With HISS, we obtain for Sr3VBiO8 [R3m, No. 160] a computed electronic band gap of 4.53 eV.